* orthorhombic Ag₂YSr (Amm2): DFT (r2SCAN) volume 27 Å3/atom
* monoclinic GaLa₂Si (P2₁/m): DFT (r2SCAN) volume 27 Å3/atom
* triclinic Fe₄Mn₂Cr (P1): DFT (r2SCAN) volume 12 Å3/atom
* AgBiSn2Se4 (P2/m): r2SCAN+rVV10 volume 26 Å3/atom
* hexagonal Al₃Sc (P6₃/mmc): DFT (r2SCAN) volume 17 Å3/atom
* triclinic C₄₀H₂₄CuN₆O₆ (P1̄): r2SCAN+rVV10 volume 11 Å3/atom
* tetragonal PdIrNi₂ (P4/mmm): DFT (r2SCAN) volume 13 Å3/atom
* monoclinic Th₂YCeSe₄ (P2/m): r2SCAN+rVV10 volume 26 Å3/atom
* tetragonal Al₃PdNi₂ (P4/mmm): DFT (r2SCAN) volume 13 Å3/atom
* tetragonal Zn₂EuPN₄ (I4̄2m): DFT (r2SCAN) volume 12 Å3/atom
* orthorhombic ZnY₄Te₃ (Cmmm): r2SCAN+rVV10 volume 28 Å3/atom
* orthorhombic PbZnFr₂ (Cmcm): DFT (r2SCAN) volume 47 Å3/atom
* cubic RuFr₂Br₆ (Fm3̄m): r2SCAN+rVV10 volume 34 Å3/atom
* orthorhombic Ag₆InO₁₁N (Fmm2): DFT (r2SCAN) volume 13 Å3/atom
* monoclinic FeTlLiCl₅ (C2/c): r2SCAN+U+rVV10 volume 26 Å3/atom
* rhombohedral BiAgBa₃O₆ (R3̄c): DFT (r2SCAN) volume 18 Å3/atom
* tetragonal Ga₅CrLa (P4/mmm): DFT (r2SCAN) volume 20 Å3/atom
* orthorhombic BiPd₂Cs (Pmmn): r2SCAN+rVV10 volume 30 Å3/atom
* AcCuTeO6 (P312): DFT (r2SCAN) volume 14 Å3/atom
* ScTe2 (Cmcm): r2SCAN+rVV10 volume 30 Å3/atom
* trigonal Ca₆N₃HI₂ (P3̄m1): DFT (r2SCAN) volume 20 Å3/atom
* C15H12ClN3O (P-1): r2SCAN+rVV10 volume 10 Å3/atom
* Sc6PdZn5 (Cmmm): DFT (r2SCAN) volume 18 Å3/atom
* rhombohedral PtSr₈N₄ (R3̄m): r2SCAN+rVV10 volume 27 Å3/atom
* cubic CoMnVSi (F4̄3m): DFT (r2SCAN) volume 11 Å3/atom
* La2RhPdGe4 (Amm2): DFT (r2SCAN) volume 21 Å3/atom
* tetragonal CoSr₂N (P4/mmm): r2SCAN+rVV10 volume 25 Å3/atom
* Zr2AsPS2 (Imm2): DFT (r2SCAN) volume 19 Å3/atom
* orthorhombic RhNiCoCr (Pmmm): DFT (r2SCAN) volume 12 Å3/atom
* tetragonal AuCu₂Ca₅ (I4/mcm): DFT (r2SCAN) volume 27 Å3/atom
* rhombohedral HgLiSCl (R3m): r2SCAN+rVV10 volume 24 Å3/atom
* YMg4Zn2 (Cmmm): DFT (r2SCAN) volume 21 Å3/atom